ordered Sc0.5Al0.5N (P4/mmm, No. 123) was studied in sX-LDA, where its theoretical minimum direct band gap equals 1.577 eV.

Within r2SCAN+rVV10, SnGe2Sb2Te6 (R3m) (remark: without LO-TO splitting) is found to have a top zone-centre optical mode of 186 cm^-1.

Within DFT-PBEsol, OsPdAs (F-43m, No. 216) is found to have a lowest zone-center optical phonon frequency (negative if imaginary) of 192.7 cm^-1.

Within HSEsol, RbPS3 (Immm, No. 71) is found to have a theoretical minimum direct band gap of 2.656 eV.

HfZr4 (I4/m) was studied in DFT (r2SCAN), where its c-axis resistivity–mean free path product equals 7.810 10⁻¹⁶ Ω m².

Within DFT-PBEsol, ordered Ge0.25Si0.75 (R-3m, No. 166) is found to have a V/N of 20.6 Å³ per atom.

NaBe4P3 (R-3m, No. 166) was studied in r2SCANh, where its theoretical energy band gap equals 1.58 eV.

Ti2Ni (I4/mmm, No. 139) (at the lattice parameters of Ti2Pd) was studied in DFT (LDA) (remark: without LO-TO splitting), where its top zone-centre optical mode equals 290 cm^-1.

Within SevenNet-0 (machine-learned potential), Fe3Al (Fm-3m, No. 225) (biaxially strained by +2% in the (001) plane) (remark: without LO-TO splitting) is found to have a top zone-centre optical mode of 333 cm^-1.

MoPt2 (Immm, No. 71) (uniaxial [100] strain of -1.5%, laterally clamped) was studied in MEAM (force field), where its lowest zone-center optical phonon frequency (negative if imaginary) equals 93.75 cm^-1.

Within DFT (r2SCAN), TaPtIn (F-43m, No. 216) is found to have an enthalpy of formation of -0.51 eV atom⁻¹.

AgSnSb (F-43m, No. 216) was studied in hybrid DFT (HSE06), where its single-crystal elastic constant C11 equals 90.83 GPa, its single-crystal elastic constant C12 equals 46.17 GPa and its single-crystal elastic constant C44 equals -1.54 GPa.

Within PET-MAD-S 1.6 (machine-learned potential), Mg3AgAl3Ge2 (P-62m, No. 189) (remark: without LO-TO splitting) is found to have a top zone-centre optical mode of 316 cm^-1.

TiV3NiZn (I4/mmm, No. 139) was studied in SevenNet-l3i5 (machine-learned potential), where its highest zone-center phonon frequency of the computed cell equals 264.1 cm^-1.

HgBe3S2Se2 (Pmm2, No. 25) (biaxially strained by -1.6% in the (001) plane) was studied in evGW0@r2SCAN, where its theoretical minimum direct band gap equals 2.756 eV.

Zr4Al7B (P-6m2, No. 187) was studied in PET-OMAD-S (machine-learned potential) (remark: doubtful: the cell and its end members may not have kept one structure), where its mixing enthalpy with respect to P6/mmm ZrB2 and P6/mmm ZrAl2 equals 161.3 meV per atom.

Within DFT (r2SCAN), Ti4GeC2S (P-6m2, No. 187) (remark: doubtful) is found to have a phonon-limited electrical resistivity ρc at 300 K of 48.35 μΩ·cm.

TiAu4 (I4/m, No. 87) (biaxially strained by +2.4% in the (110) plane) was studied in r2SCAN+D3(BJ)-ATM, where its V/N equals 17.1 Å³ per atom.

CdLa3O (Pm-3m, No. 221) (+1% axial strain in the [110] direction) was studied in DFT (r2SCAN), where its V/N equals 26.4 Å³ per atom.

CeZrPd2Sb2 (C2/m, No. 12) (uniaxial [11-20] strain of +3%, laterally clamped) was studied in DFT-PBEsol, where its magnetic moment per atom equals 0.00 μ_B/atom.

Within DFT-PBEsol, ScGa2Al2N5 (R3m, No. 160) (biaxially strained by +0.5% in the (0001) plane) is found to have a V/N of 11.6 Å³ per atom.

BaScSn (P4/nmm, No. 129) was studied in revTPSS, where its enthalpy of formation equals -0.63 eV atom⁻¹.

Ta2NbTiS8 (Pmm2, No. 25) was studied in r2SCAN+rVV10, where its theoretical energy band gap equals 0.00 eV.

Within hybrid DFT (HSE06), LiBaAlBi2 (I-4m2, No. 119) is found to have a theoretical energy band gap of 0.28 eV.